DFT results

| crystal | space group | method | imaginary part of the interband dielectric function at 0.5 eV | imaginary part of the interband dielectric function at 0.75 eV | imaginary part of the interband dielectric function at 1 eV | imaginary part of the interband dielectric function at 1.25 eV | imaginary part of the interband dielectric function at 1.5 eV | imaginary part of the interband dielectric function at 2 eV |
|---|---|---|---|---|---|---|---|---|
| hexagonal Zr₃Pt₂AuAl₃ | P-62m | r²SCAN | 47 | 31 | 31 | 33 | 34 | 23 |
| orthorhombic Ca₃Ag₄Ge₄ | Immm | r²SCAN | 47 | 35 | 22 | 15 | 9.8 | 7.5 |
| tetragonal Ni₅Cu₂Al | I4/mmm | r²SCAN | 70 | 66 | 55 | 40 | 34 | 20 |
| monoclinic Pt₅Au | C2/m | r²SCAN | 163 | 82 | 52 | 35 | 28 | 19 |